DFT results

compound	symmetry	theory	E$_{f}$ [eV atom⁻¹]
rhombohedral PbHgF$_{6}$	R$\bar{3}$, No. 148	DFT-r2SCAN	-1.90